Computed values

Calculations on In-site Zn (Zn<sub>In</sub>) (site 2 of 2) in In<sub>2</sub>Ga<sub>2</sub>AsSb<sub>3</sub> (Pm) (1 in 8) with r2SCAN+rVV10 yield a calculated highest occupied to lowest unoccupied eigenvalue gap of 0.000 eV.
With mBEEF, we obtain for a (110) film of La2Sc (about 10 Å thick) a work function φ of 2.82 eV.
Calculations on Al<sub>2</sub>S<sub>3</sub> (I4<sub>1</sub>md) with hybrid DFT (HSE06) yield a volume per atom of 24.1 Å³/atom.
Calculations on neutral interstitial C (C<sub>i</sub>) in Zr<sub>8</sub>Ga<sub>4</sub>CN<sub>3</sub> (P-3m1) (48-atom cell) with DFT (PBEsol) yield a near-Fermi-level density of states (DOS, window half-width ≈ 0.4 eV) of 0.384 states/eV per atom.
Calculations on the (110) surface of WTiO4 (Pmc21) (7.2 Å film) with HSE12s+SOC yield a calculated energy band gap of 1.06 eV.
Calculations on Ba-site K (K<sub>Ba</sub>) (site 2 of 2) in Ba<sub>4</sub>TiRu<sub>3</sub>O<sub>12</sub> (R-3m) (1 in 8) with DFT (r2SCAN) yield a near-Fermi-level density of states (DOS, window half-width ≈ 0.4 eV) of 0.284 states/eV per atom, a near-E<sub>F</sub> spin polarization of -45.78 %, a M<sub>tot</sub> per cell of 8.999 μ_B and a maximum atom-resolved spin moment of 1.399 μ_B.
Calculations on a neutral B vacancy (V<sub>B</sub>) in RbZn<sub>2</sub>BO<sub>3</sub>Br<sub>2</sub> (R32) (36-atom cell, from the pure elements) with hybrid DFT (HSE06) yield a formation enthalpy of 11.36 eV.
With PET-OMAD-S (machine-learned potential), we obtain for Hg<sub>2</sub>Mg<sub>2</sub>Zn<sub>2</sub>SSe<sub>5</sub> (Cm) an aggregate shear-wave velocity V<sub>S</sub> of 1.749 km/s and an elastic Debye temperature θ<sub>D</sub> of 200.2 K.